Simulation summary

At the r²SCAN ΔSCF level, a Hf atom (bonded to 7 O at 2.06 to 2.34 Å and 1 N at 2.75 Å; bonded to the added N; 3.4 Å into the amorphous HfO2 from the electrode's outer plane) at N on O's site (2.1 Å into the amorphous HfO2 from the electrode's outer plane) in a stack of sandwich of non-crystalline HfO₂ between TiN(001) slabs (oxygen content raised by 5.2 atoms per nm²) (remark: atoms' shifts narrowly missed their lab check; one small model of the interface; the stack has a lower, rebuilt form; the oxide's binding energies are probably too high) shows a Hf 4f XPS binding energy difference (solid vs. Fermi level minus gas-phase HfF₄ vs. vacuum level) of -8.24 eV.